First-principles data

Compound; Symmetry; Functional; Remark; Magnetic moment [μB per atom]
GdCuAs2; P4/nmm; r²SCAN; -; 0.00
Pt7Cu; Fm-3m; r²SCAN; -; 0.00
Li2Ag2Cr5O10; P-3m1; r2SCAN+U; the magnetic order is undecided; 0.42
CsAuHg; Imm2; r²SCAN; -; 0.00